Calculated properties

- cubic indium phosphide (F-43m), decohesion between adjacent (100) planes, interlayer spacing 1.48 Å at the cut, P termination on one face and In on the other: DFT-r2SCAN (remark: may depend on the slab's thickness) maximum atomic moment m_max in the large-separation limit of rigid cleavage 0.31 Bohr magnetons
- gas-phase dissociative electron attachment e⁻ + Co(EtCp)F → Co(EtCp) + F⁻: ωB97M-V//ωB97X-D3(BJ) (remark: not checked against measurements) thermodynamic energy threshold E_thr at 0 K 2.07 eV